Computed values

According to r²SCAN, Rb2HgPb (Cmcm) has a principal EFG component Vzz at the Hg site of -54.5 ×10²¹ V/m² and a mercury electric field gradient (EFG) asymmetry parameter of 0.35.
According to r²SCAN, Ni₄RhPt (No. 123) has a principal EFG component Vzz at the Pt site of 8.78 ×10²¹ V/m² and a platinum electric field gradient (EFG) asymmetry parameter of 0.00.
According to r²SCAN, Ca₄Pd₂PtAg (No. 166) has a principal EFG component Vzz at the Pt site of 1.46 ×10²¹ V/m² and a platinum electric field gradient (EFG) asymmetry parameter of 0.00.
At the r²SCAN level, Mg₂Ir₂Ga (No. 127) shows a principal EFG component Vzz at the Ir site of -7.45 ×10²¹ V/m² and an iridium electric field gradient (EFG) asymmetry parameter of 0.69.
According to r²SCAN, Pd3Pt2Cu4 (C2/m) has a principal EFG component Vzz at the Pt site of -1.30 ×10²¹ V/m² and a platinum electric field gradient (EFG) asymmetry parameter of 0.10.
At the r²SCAN level, FeNi₂Pt (No. 123) shows a principal EFG component Vzz at the Pt site of 0.16 ×10²¹ V/m² and a platinum electric field gradient (EFG) asymmetry parameter of 0.00.
At the r²SCAN level, Sc₃IrCu₂Al₃ (No. 189) shows a principal EFG component Vzz at the Ir site of -17.8 ×10²¹ V/m² and an iridium electric field gradient (EFG) asymmetry parameter of 0.00.
According to r²SCAN, ordered Na₂AuSb₀.₅As₀.₅ (No. 38) has a principal EFG component Vzz at the Au site of -42.7 ×10²¹ V/m², a gold electric field gradient (EFG) asymmetry parameter of 0.54, an Au NQCC (absolute value) of 565 MHz and a highest nuclear quadrupole resonance frequency of gold of 296 MHz.